Calculated properties

monoclinic TiTa$_{2}$VSi$_{8}$ (C2), neutral tantalum vacancy, simulation box of 36 atoms
functional: DFT (r2SCAN)
electronic DOS in a window of about ±0.4 eV centered on the Fermi energy: 0.376 states/eV per atom

Ga3Bi (P4mm), Ge substituting for Ga (next to 4 Bi and 4 Ga), 1 in 24
functional: mBEEF
electronic DOS in a window of about ±0.4 eV centered on the Fermi energy: 0.427 states/eV per atom

tetragonal Hf$_{3}$Si (I4/mmm)
functional: DFT (r2SCAN)
electronic DOS in a window of about ±0.4 eV centered on the Fermi energy: 0.730 states/eV per atom

monoclinic Pd$_{8}$AgZn$_{2}$ (C2/m), neutral silver-on-palladium antisite defect (site 1 of 4), simulation box of 33 atoms
functional: DFT (r2SCAN)
electronic DOS in a window of about ±0.4 eV centered on the Fermi energy: 0.656 states/eV per atom

L12 Pt$_{3}$In (Pm-3m), bismuth replacing platinum, 16.7% Bi doping
functional: TM
electronic DOS in a window of about ±0.4 eV centered on the Fermi energy: 0.459 states/eV per atom

AuCu3-type ScGa$_{3}$, zinc replacing gallium, substitution level 1/24
functional: hybrid DFT (HSE06)
electronic DOS in a window of about ±0.4 eV centered on the Fermi energy: 0.285 states/eV per atom

rhombohedral Sc$_{3}$Ti$_{3}$Zn$_{7}$ (R3m)
functional: DFT (PBEsol)
electronic DOS in a window of about ±0.4 eV centered on the Fermi energy: 1.086 states/eV per atom
spin polarisation of the electronic states near the Fermi level: 11.27 %
highest spin magnetic moment among all atomic sites: 1.209 μ_B
ΔE$_{mix}$ vs. R-3m Sc$_{6}$Zn$_{7}$ and R-3m Ti$_{6}$Zn$_{7}$: 39.10 meV atom⁻¹

Pd3Bi (Pmma)
functional: r²SCAN+SOC
electronic DOS in a window of about ±0.4 eV centered on the Fermi energy: 0.506 states/eV per atom

orthorhombic CaFeRuSiP (Imm2)
functional: DFT (r2SCAN)
electronic DOS in a window of about ±0.4 eV centered on the Fermi energy: 0.598 states/eV per atom
ΔE$_{mix}$ vs. I4mm CaFe$_{2}$SiP and I4mm CaRu$_{2}$SiP: 29.57 meV atom⁻¹

tetragonal Sc$_{2}$FeIr$_{5}$B$_{2}$ (P4/mbm)
functional: DFT (PBEsol)
electronic DOS in a window of about ±0.4 eV centered on the Fermi energy: 0.425 states/eV per atom
spin polarisation of the electronic states near the Fermi level: -9.93 %
highest spin magnetic moment among all atomic sites: 3.112 μ_B

Ba2PtSi (Amm2), Cs substituting for Ba (next to 6 Ba, 3 Pt and 4 Si), 1 in 16
functional: DFT (r2SCAN)
electronic DOS in a window of about ±0.4 eV centered on the Fermi energy: 0.548 states/eV per atom

tetragonal CaSi$_{2}$ (I4$_{1}$/amd), barium replacing calcium, substitution level 1/10
functional: HISS
electronic DOS in a window of about ±0.4 eV centered on the Fermi energy: 0.232 states/eV per atom

HfNi2Si2 (I4/mmm), Sb substituting for Hf, 1 in 5
functional: DFT (PBEsol)
electronic DOS in a window of about ±0.4 eV centered on the Fermi energy: 0.518 states/eV per atom

rhombohedral MgAg$_{4}$Al$_{2}$ (R-3m), tin replacing magnesium, substitution level 1/4
functional: r²SCAN+SOC
electronic DOS in a window of about ±0.4 eV centered on the Fermi energy: 0.306 states/eV per atom

Y5IrZn4 (P4/mmm)
functional: DFT (PBEsol)
electronic DOS in a window of about ±0.4 eV centered on the Fermi energy: 0.750 states/eV per atom

orthorhombic Y$_{4}$Au$_{3}$Zn (Pmm2), neutral yttrium vacancy (next to 3 Au and 4 Zn), simulation box of 32 atoms
functional: DFT (r2SCAN)
electronic DOS in a window of about ±0.4 eV centered on the Fermi energy: 0.749 states/eV per atom

A15 V3Sn (Pm-3n)
functional: hybrid DFT (HSE06)
electronic DOS in a window of about ±0.4 eV centered on the Fermi energy: 0.875 states/eV per atom

tetragonal Fe$_{2}$MnSnN (P4/mmm), gallium replacing tin, 25% Ga doping
functional: DFT (r2SCAN)
remark: doubtful
electronic DOS in a window of about ±0.4 eV centered on the Fermi energy: 0.636 states/eV per atom
spin polarisation of the electronic states near the Fermi level: -48.42 %
total spin magnetic moment of the cell: 32.6 μ_B

Ba2TiMoO6 (No. 139), neutral missing O atom (v_O), 30-atom cell
functional: DFT (r2SCAN)
electronic DOS in a window of about ±0.4 eV centered on the Fermi energy: 0.437 states/eV per atom

TaCu2Zn3 (P4/mmm), neutral Zn-on-Ta antisite, 24-atom cell
functional: DFT (r2SCAN)
electronic DOS in a window of about ±0.4 eV centered on the Fermi energy: 0.332 states/eV per atom

tetragonal ScZn$_{2}$Ga (P4/mmm), lead replacing gallium, substitution level 1/8
functional: hybrid DFT (HSE06)
electronic DOS in a window of about ±0.4 eV centered on the Fermi energy: 0.417 states/eV per atom

rhombohedral TaNbVC$_{2}$ (R3m)
functional: hybrid DFT (HSE06)
electronic DOS in a window of about ±0.4 eV centered on the Fermi energy: 0.348 states/eV per atom

tetragonal TiMnTe$_{8}$ (P422)
functional: DFT (LDA)
electronic DOS in a window of about ±0.4 eV centered on the Fermi energy: 0.514 states/eV per atom
spin polarisation of the electronic states near the Fermi level: 30.82 %
highest spin magnetic moment among all atomic sites: 3.352 μ_B
ΔE$_{mix}$ vs. P4/mcc TiTe$_{4}$ and P4/mcc MnTe$_{4}$: 11.94 meV atom⁻¹

tetragonal TaPd$_{6}$Zn (P4/mmm)
functional: HSE12
electronic DOS in a window of about ±0.4 eV centered on the Fermi energy: 0.210 states/eV per atom

cubic MgRh$_{2}$ (Fd-3m), lead replacing magnesium, 6.25% Pb doping
functional: DFT (r2SCAN)
electronic DOS in a window of about ±0.4 eV centered on the Fermi energy: 0.940 states/eV per atom

rhombohedral Ti$_{2}$FeCoSb$_{2}$ (R3m), neutral antimony-on-cobalt antisite defect, simulation box of 24 atoms
functional: DFT (r2SCAN)
electronic DOS in a window of about ±0.4 eV centered on the Fermi energy: 0.326 states/eV per atom
total spin magnetic moment of the cell: 0.050 μ_B
highest spin magnetic moment among all atomic sites: 0.343 μ_B

TiRuAl5 (P4/mmm), Co substituting for Ru, 1 in 4
functional: DFT (r2SCAN)
electronic DOS in a window of about ±0.4 eV centered on the Fermi energy: 0.395 states/eV per atom

tetragonal ScMnRh$_{2}$ (P4/mmm)
functional: DFT (r2SCAN)
electronic DOS in a window of about ±0.4 eV centered on the Fermi energy: 0.454 states/eV per atom
spin polarisation of the electronic states near the Fermi level: 29.21 %
highest spin magnetic moment among all atomic sites: 4.035 μ_B

Mg3Y3IrPt2 (P31m), neutral Mg-on-Y antisite, 27-atom cell
functional: hybrid DFT (HSE06)
electronic DOS in a window of about ±0.4 eV centered on the Fermi energy: 0.500 states/eV per atom

rhombohedral LaY$_{2}$ScIn$_{4}$ (R-3m), neutral indium-on-yttrium antisite defect, simulation box of 32 atoms
functional: OFR2
electronic DOS in a window of about ±0.4 eV centered on the Fermi energy: 0.710 states/eV per atom

tetragonal Y$_{2}$AuCu$_{4}$Ga$_{3}$ (P-4m2)
functional: hybrid DFT (HSE06)
electronic DOS in a window of about ±0.4 eV centered on the Fermi energy: 0.429 states/eV per atom

W2Os4GaSn (P4/mmm)
functional: DFT (PBEsol)
electronic DOS in a window of about ±0.4 eV centered on the Fermi energy: 0.716 states/eV per atom
ΔE$_{mix}$ vs. P4/mmm WOs$_{2}$Ga and P4/mmm WOs$_{2}$Sn: 11.06 meV atom⁻¹